Computed values

| Formula | Space group | System | Method | Average frequency-normalised phonon broadening at 300 K from Boltzmann transport in r2SCAN with a modified mass for one element [%] | off-diagonal share of the phonon thermal conductivity at 300 K from r2SCAN Boltzmann transport with one atomic species assigned a different mass [%] | 4-phonon to total scattering rate ratio τ_4ph⁻¹/τ_tot⁻¹ for heat-carrying modes with one element's mass rescaled (phonon BTE, r2SCAN, 300 K) [%] | Phonon MFP at 50% κL accumulation at 300 K from the r2SCAN BTE with the atomic mass of one element modified [nm] |
|---|---|---|---|---|---|---|---|
| Sn2IrO6 | P42/mnm | temperature: 300, mass of: Sn, mass: 72.6 | Boltzmann equation in r²SCAN, with Sn's mass set to 72.6 | 0.73 | 1.30 | 3.2 | 107.2 |
| CaCuPt2O6 | Cmmm, #65 | temperature: 300, mass of: Cu, mass: 195.0 | Boltzmann equation in r²SCAN, with Cu's mass set to 195 | 0.80 | 1.00 | 6.0 | 95.6 |
| AlMo(BO3)2 | R-3, #148 | temperature: 300, mass of: Al, mass: 96.0 | Boltzmann equation in r²SCAN, with Al's mass set to 96 | 0.76 | 1.01 | 2.0 | 90.0 |
| GeRuO4 | Cmmm | temperature: 300, mass of: O, mass: 8.0 | Boltzmann equation in r²SCAN, with O's mass set to 8 | 0.62 | 0.20 | 2.8 | 121.4 |